When an F atom (bonded to W, and to Hf of the surface; one of 3 alike) of intact adsorbed WF6 on amorphous HfO2 with 6.7 F atoms/nm² (areal coverage of 0.84 per square nanometer) is calculated with r²SCAN+rVV10 (remark: one small patch, and a learned potential made the glass; the surface is metastable, as it has a lower form; a bond of the surface opens), the bond length F-W is 2.05 Å, the bond length F-Hf (to the surface) is 2.19 Å and the height above the adsorbate-free surface's top heavy atom is -1.7 Å.